Computed values

| compound | space group | system | functional | remark | result |
|---|---|---|---|---|---|
| amorphous GaZnO_x (Ga/Zn = 1/5) | - | interstitial H (charge 0; as H on metal; nearest metals Zn at 1.7 Å, Zn at 1.8 Å, Zn at 2.4 Å, Zn at 2.7 Å and Zn at 3.4 Å) | LAK on r²SCAN geometries | not checked against measurements; a learned potential made the glass; the structure isn't a minimum in HSE06; this form is never the stable one in HSE06 | root-mean-square width of the entire electron spin resonance spectrum arising from indium, gallium and hydrogen hyperfine interactions 10.7 mT; rms EPR linewidth ΔB_rms (whole pattern, In, Ga and H hyperfine structure, top-contributing nucleus left out) 0.2 mT; spin PR (fraction of the ~150-atom supercell) 0.056 |
| asymmetric 53° grain boundary (12 -10 -2 3)/(-4 -6 10 13) in hcp Ru | - | - | PBEsol + Landauer transport | the same calculation in r2SCAN missed its lab check | specific resistance (resistance × area) 0.787 fΩ m²; mean electron reflection probability for incidence from the (12 -10 -2 3) grain 51.8 %; mean electron reflection probability for incidence from the (-4 -6 10 13) grain 59.0 %; areal Landauer conductance 0.7037 ×10¹⁵ S/m² |
| clean Mo(110) | - | Mo atom (bonded to 6 F) of intact adsorbed MoF6, at a coverage of 0.89/nm² | RPBE ΔSCF on r²SCAN+rVV10 geometries | its lab check passed, but had no case like this; at best metastable, as a reacted form is lower; about the mean of a spin-split line; less sure for a transition metal in a compound | binding energy of the Mo 3d5/2 photoemission line (zero at the Fermi level, calibrated using one measured line) 229.91 eV; Mo 3d5/2 core-level shift with respect to the substrate line 2.01 eV |
| silicon (100)-(2×1) with a single chlorine on each dimer atom | - | etch step (*Si)SiCl3 + *Si-Cl → *Si-*Si + SiCl4(g) (SiCl4 leaving, with a neighbour's Cl; once the site has reacted with 2 Cl2), 1.18 nm² supercell | r²SCAN+rVV10 | this method missed its lab check on desorption; a better way to the gas may need less; includes the strain of a crowded layer | desorption energy of the product molecule 0.12 eV |
| monoclinic InGaZnO4 | P2/m | Al–O defect pair (Al(Ga)–O(i)), Ga and Zn ordered in rows, charge +2, atom: Zn with 5 O at 1.94 to 2.29 Å, 2.8 Å from the defect | HSE06 ΔSCF on r²SCAN geometries | such values missed their lab check, which had only other elements | Zn 2p XPS chemical shift relative to the defect-free host 1.09 eV |
| bare Pt(111) | - | reaction HfCl4 → HfCl3* + Cl* at a full inhibitor layer of (dimethylamino)trimethylsilane (bound by SiMe3(NMe2) → SiC5H14N* + ½ H2; 1.8 per nm²), 1.67 nm² cell | optB88-vdW//r²SCAN+rVV10 | not checked against measurements; the inhibitors move aside, over an unknown barrier | reaction energy from the separated reactants to the adsorbed products -0.99 eV |
| a bilayer of α-In2Se3-type Ga2S3 (fourfold side down) in AbBcA AcCbA stacking | - | sites lettered from the bottom, anions in capitals | rev-vdW-DF2 | not checked against measurements | potential step ΔV (upper minus lower vacuum) -2778.2 mV |
| monoclinic ZrO2 | P2_1/c | C at an interstitial site (C(i)), charge +1, spin 1/2, about C1 symmetry, nucleus: O with 1 C at 1.40 Å and 3 Zr at 2.19 to 2.41 Å, 1.4 Å from the atom with the most spin | DFT-HSE06 | this charge is never the stable one | smallest-magnitude principal value of the ¹⁷O hyperfine tensor -0.72 MHz; intermediate-magnitude principal value of the ¹⁷O hyperfine tensor -2.16 MHz; oxygen-17 hyperfine interaction tensor eigenvalue farthest from zero -47.8 MHz; core-polarisation term of the isotropic ¹⁷O HFCC 10.8 MHz |
| breithauptite (NiSb) | P63/mmc | - | r²SCAN + spin-orbit coupling | not checked against measurements | spin-summed Fermi surface area 29.9 Å⁻²; mean Fermi velocity v_F 8.30 ×10⁵ m/s; electronic density of states at the Fermi energy, N(E_F) 0.417 states/(eV atom) |
| MoF6 at the OH-terminated 4H-SiC(0001) surface, one OH per topmost Si | - | molecular adsorption, coverage 1.02 nm⁻² | r²SCAN+rVV10 | not checked against measurements; the gap nearly closes, so it's sensitive to the cell and method; an idealized termination | energy of adsorption, negative when adsorption is favorable -0.34 eV |
| shorted FeCAP made of (001)-oriented Pca21 Hf0.5Zr0.5O2 and V(110) electrodes | - | MFM stack with abrupt interfaces, single-domain ordered-alloy FE of 8 cation layers, BCC vanadium strained to the FE lattice, P counted from nonpolar cubic fluorite | HSE06 band edges on the r²SCAN+rVV10 line-up | this method missed its lab check | electron barrier height for polarization directed away from the interface 1.51 eV; electron barrier height for polarization directed toward the interface 0.98 eV; φ_Bp at the interface where P points from the electrode into the film 4.26 eV; hole SBH at the interface on the head side of the polarization vector 4.78 eV |
| bare TiN(100) versus amorphous SiO2 with 4.1 OH per nm² | - | initial uptake of tricarbonyl(trimethylenemethane)ruthenium after the inhibitor (dimethylamino)trimethylsilane (100 Pa; a full layer wherever it stays), precursor at 10 Pa | transition-state theory on rev-vdW-DF2//r²SCAN+rVV10 (no better than guessing on published processes) | this method missed its lab check on sticking probabilities; first steps on ideal surfaces, not a film's selectivity; one patch of a glass that a learned potential made; the limits are for a further step that takes 1 s or no time; the reference surface relaxed to a lower form; the slab has a lower form; this approach missed its lab check on selectivity; uptake on SiO2 is rough | lower bound on log₁₀(r_TiN(100)/r_SiO2) at 150 °C 30.5; lower bound on log₁₀(r_TiN(100)/r_SiO2) at 250 °C 22.4; upper end of the estimated range of log10 of the TiN(100)-to-SiO2 uptake rate ratio at 150 °C 40.5; upper end of the estimated range of log10 of the TiN(100)-to-SiO2 uptake rate ratio at 250 °C 33.8 |
| H2 adsorbed on the Cu (111) facet | - | - | rev-vdW-DF2 | - | change in zero-point energy upon adsorption 0.02 eV; net Bader charge of the adsorbate -0.01 e; Δφ on adsorption at 0.9 nm² per adsorbate -0.03 eV; largest harmonic frequency of the adsorbed species 4266 cm⁻¹ |
| Hf-substituted wurtzite Al0.75Sc0.25N (cation-site fraction 6.25%) with compensating cation vacancies (cation-site fraction 2.08%) | - | (0001)-oriented film at -3% biaxial strain, single Al32Sc12Hf3N48 special quasirandom structure | r²SCAN+rVV10 | - | density ρ 4.063 g/cm3; effective polar phonon frequency normal to the c axis 632 cm⁻¹; effective polar phonon frequency along c 496 cm⁻¹ |
| MoS2/CuBiP2S6 heterostructure (monolayer on polar monolayer) | - | cells: 2×2 on 1×1, strained to fit: polar layer, polar-layer dipole: away from MoS2, contact side: Cu-free | optB86b-vdW | not checked against measurements | valence band maximum with respect to the top-surface vacuum level -6.063 eV; CBM vs. vacuum (top surface) -4.446 eV |
| OH/PtSi(011), Si-terminated (axes b < a < c) | - | supercell area of 1.58 nm² | r²SCAN+rVV10//rev-vdW-DF2 | not checked against measurements; the surface itself rearranges; lies above a mixture of thinner and denser layers in rev-vdW-DF2; may be far too high, as forms that rebuild the surface were set aside | mean reaction energy per adsorbate for forming the adlayer from H2O(g) and H2(g), at 10.8 nm⁻² -1.04 eV; mean reaction energy per adsorbate for forming the adlayer from H2O(g) and H2(g), at 12.0 nm⁻² -0.97 eV |